Calculations on the Hf_Al–Si_Al complex in wurtzite aluminum nitride (space group P63mc) (charge +1, spin 1/2, about C1 symmetry, nucleus: Al with 4 N at 1.88 to 1.91 Å, 5.33 Å from the atom with the most spin) with r²SCAN on HSE06 geometries (remark: sensitive to the k-mesh; rough, as it's sensitive to the k-mesh; the isotropic part lacks core polarization) yield an isotropic ²⁷Al HFCC of 19.4 MHz and a ²⁷Al anisotropic hyperfine constant b (A∥ = a + 2b) of 0.80 MHz.